Simulation summary

With rev-vdW-DF2, we obtain for the reaction SiOC(CH3)(CHC(CH3)(O))* → acac* + Si* on Si-terminated IrSi(011) (axes b < a < c) (acac: acetylacetonate) (remark: not checked against measurements) an energy change of the surface reaction, each species adsorbed on its own of 0.17 eV. With r2SCAN+rVV10//rev-vdW-DF2, we obtain for the reaction N2* → 2 N* on Rh(111) precovered with 7.0 Cl per nm² (1.01 nm² cell) (remark: not checked against measurements; the slab's lower magnetic state isn't used) an energy change of the surface reaction, each species adsorbed on its own of 1.00 eV. Calculations on the etch step CH3F(g) → CH3 (on 1 Si) + F (on 1 Si) (CH3F breaking its C-F bond) on adsorbate-free Si(100)-p(2×2), buckled dimers (1.18 nm² cell) with RPBE//r2SCAN+rVV10 (remark: not checked against measurements; its electronic state is in doubt) yield a reaction energy from the separated reactants to the product, at the best site found of -3.02 eV. Calculations on the surface reaction CH2CHCH2O_ads → CHCHCH2O_ads + H_ads on single-crystal Co(0001) with optB88-vdW//rev-vdW-DF2 (remark: not checked against measurements) yield an energy change of the surface reaction, each species adsorbed on its own of 0.11 eV. With HSE06-D3(BJ)//r2SCAN+rVV10, we obtain for the reaction [C2H5O]* + HfCl4 → Cl* + [C2H5O]HfCl3 at a full inhibitor layer of ethanol (bound by EtOH + OH* → C2H5O* + H2O; 4.7 per nm²) on amorphous Ta2O5 with 4.7 OH/nm² (1.27 nm² cell) (remark: not checked against measurements; in the adsorbed product the ligand only bridges to the surface; one patch of a glass that a learned potential made; the slab has a lower form) a reaction energy before product desorption, relative to the separated reactants of -1.24 eV. With RPBE//rev-vdW-DF2, we obtain for the reaction AlBrI3* → AlI3* + Br* on Al-terminated Al3Ta(110) (remark: this method puts whole depositions too far uphill; a bond is so stretched that an adsorbate may be little more than its pieces) an energy change of the surface reaction, each species adsorbed on its own of -0.85 eV. Calculations on the reaction MoCl5 → MoCl4* + Cl* at a full inhibitor layer of dichlorodimethylsilane (bound by SiMe2Cl2 + H* → SiC2H6Cl* + HCl; 3.6 per nm²), less one molecule per cell, on amorphous Al2O3 with 7.2 OH/nm² (1.11 nm² cell) with rev-vdW-DF2//r2SCAN+rVV10 (remark: not checked against measurements; in the adsorbed product the ligand only bridges to the surface; one patch of a glass that a learned potential made; the slab has a lower form) yield a reaction energy before product desorption, relative to the separated reactants of 0.05 eV. Calculations on the SiHF2(a) → SiF2(a) + H(a) step on the C49-TiSi2(021) slab terminated by Si (bulk cell with a < c < b) with r2SCAN+rVV10//rev-vdW-DF2 (remark: not checked against measurements) yield an energy change of the surface reaction, each species adsorbed on its own of -0.36 eV. With r2SCAN+rVV10//rev-vdW-DF2, we obtain for the surface reaction C2H5_ads → C2H4_ads + H_ads on IrAl(110), Al/Ir termination (remark: not checked against measurements) an energy change of the surface reaction, each species adsorbed on its own of -0.80 eV. Calculations on surface decomposition of WOF* to WF* + O* on the Si termination of tetragonal-phase WSi2(112) with optB88-vdW//rev-vdW-DF2 (remark: this method puts whole depositions too far uphill; the surface itself rearranges) yield an energy change of the surface reaction, each species adsorbed on its own of 0.05 eV. With r2SCAN+rVV10//rev-vdW-DF2, we obtain for the surface reaction CH3C(C)OH_ads → CH3C(C)O_ads + H_ads on single-crystal Ir(111) (remark: not checked against measurements) an energy change of the surface reaction, each species adsorbed on its own of 0.20 eV. Calculations on surface decomposition of SiBr3I* to SiBr2I* + Br* on the Si termination of tetragonal-phase MoSi2(112) with rev-vdW-DF2 (remark: not checked against measurements; an adsorbate has partly split) yield an energy change of the surface reaction, each species adsorbed on its own of -1.19 eV. Calculations on the elementary step NH2* + O* → NH* + OH* on Ru(0001) with r2SCAN+rVV10//rev-vdW-DF2 (remark: not checked against measurements) yield an energy change of the surface reaction, each species adsorbed on its own of 0.03 eV. Calculations on COOH(a) → CO(a) + OH(a) on the platinum (111) surface with r2SCAN+rVV10//rev-vdW-DF2 (remark: not checked against measurements) yield an energy change of the surface reaction, each species adsorbed on its own of 0.07 eV. With r2SCAN+rVV10, we obtain for the reaction [C4H7O]* + Ru(tmm)(CO)3 → [C4H7O]Ru(tmm)(CO)2* + CO (Ru(tmm)(CO)3 = tricarbonyl(trimethylenemethane)ruthenium) at a full inhibitor layer of butanal (bound by butanal → C4H7O* + ½ H2; 4.0 per nm²), less one molecule per cell, on bare W(110) (1.48 nm² cell) (remark: not checked against measurements) a reaction energy before product desorption, relative to the separated reactants of -0.77 eV and a ΔE, separated reactants → separated products of 0.68 eV. With r2SCAN+rVV10//rev-vdW-DF2, we obtain for the reaction Al(C2H5)2(EtCp)* → Al(C2H5)2* + (EtCp)* on Al-terminated RuAl(100) (remark: this method puts whole depositions too far uphill) an energy change of the surface reaction, each species adsorbed on its own of 0.04 eV. With r2SCAN+rVV10//rev-vdW-DF2, we obtain for the surface reaction AlH2_ads → AlH_ads + H_ads on single-crystal Cu(111) (remark: this method puts whole depositions too far uphill) an energy change of the surface reaction, each species adsorbed on its own of -0.18 eV. With optB88-vdW//rev-vdW-DF2, we obtain for the dissociation of adsorbed Co(CO)3(NO) into adsorbed Co(CO)3 and NO on the Si-terminated CoSi2(111) surface precovered with 16.1 silicon atoms per nm² (1.12 nm² cell) (remark: this method puts whole depositions too far uphill) an energy change of the surface reaction, each species adsorbed on its own of 0.47 eV. Calculations on the reaction CH2CH(C)O* → CHCH(C)O* + H* on Mo(111) with rev-vdW-DF2 (remark: not checked against measurements) yield an energy change of the surface reaction, each species adsorbed on its own of -0.40 eV. Calculations on NO* dissociation to N* and O* on γ-TiAl(110) with Al termination with optB88-vdW//rev-vdW-DF2 (remark: not checked against measurements) yield an energy change of the surface reaction, each species adsorbed on its own of -3.78 eV. With rev-vdW-DF2, we obtain for the surface reaction CH2CHC_ads → CHCHC_ads + H_ads on single-crystal Ni(111) (remark: not checked against measurements) an energy change of the surface reaction, each species adsorbed on its own of -0.06 eV. Calculations on the reaction N-H* + Hf(NMe2)4 → N-Hf(NMe2)3* + HNMe2 (Hf(NMe2)4 = tetrakis(dimethylamido)hafnium) at a full inhibitor layer of butyltrihydroxysilane (bound by Si(nBu)(OH)3 + NH2* → SiC4H11O3* + NH3; 3.4 per nm²), less one molecule per cell, on amorphous Si3N4 with 4.3 NH2 and 4.3 NH per 100 Å² of surface (1.16 nm² cell) with HSE06-D3(BJ)//r2SCAN+rVV10 (remark: not checked against measurements; its edge-sharing tetrahedra may be unusually reactive; one patch of a glass that a learned potential made; the reference layer relaxed to a lower form; the slab has a lower form) yield a reaction energy before product desorption, relative to the separated reactants of 0.01 eV. With rev-vdW-DF2//r2SCAN+rVV10, we obtain for the reaction H2 → H* + H* on disordered RuO2 layer on Ru(0001), with 3.8 OH per nm² (a model of ruthenium's native oxide) (1.57 nm² cell) (remark: not checked against measurements; its electronic state is in doubt; one patch of a glass that a learned potential made) a reaction energy before product desorption, relative to the separated reactants of -0.51 eV. Calculations on the reaction Si-O + H2O → Si-OH + H-O of one molecule with one Si-O bond in amorphous SiO2 with one OH group to six Si (modelled as Si36O75H6) (at one 1.64 Å bond picked for a low transition state, with the attacked Si bonded to 4 O, and the leaving O to 2 Si at an angle of 120° to the bond) with PBE0-D3(BJ) on r2SCAN+rVV10 geometries (remark: the same calculation in r2SCAN+rVV10 missed its lab check on reaction energies; the glass is a bond-switching model) yield a ΔrE relative to the infinitely separated molecule and glass, negative if exoergic of -0.44 eV.